According to r2SCAN+rVV10, RaP3 (C2/m) has a distance to the next valence band of 0.40 eV.

According to r2SCAN, Sr3Ir2C (C2/c) has a plasma frequency of 3.21 eV, a rms Fermi velocity of 4.47 ×10⁵ m/s, a resistivity times mean free path of 23.1 ×10⁻¹⁶ Ω m², a lowest plasma frequency of 1.47 eV, a highest plasma frequency of 5.09 eV and a resistivity times mean free path along best axis of 9.68 ×10⁻¹⁶ Ω m².